With DFT-r2SCAN, we obtain for Ba$_{4}$La$_{2}$Cu$_{7}$O$_{15}$ (Cmmm) an atomic volume of 13.9 Å^3/atom.